N dangling bond (backed by two Si) with added H near the interface of SiO2 on Si3N4, distance from interface 1 into the amorphous Si$_{3}$N$_{4}$: 0.4 Å by HSE06 (remark: one site in one model; shallow levels aren't counted; a lower structure may be missing) => only stable charge state within the gap of amorphous Si$_{3}$N$_{4}$ 0.00 e